In the lab, Mg2O7V2 (P-1) shows a density of 3.1 g/cm³ (triclinic). At the r2SCAN meta-GGA level, β-Mg2O7V2 shows a calculated density of 3.28 g/cc, an energy relative to the most stable decomposition products of 9 meV atom⁻¹ and a cohesive energy E_c of 5.74 eV per atom.
According to HSE06 hybrid DFT, Na2CaGeO4 (I-4) has a calculated E_gap of 4.9 eV.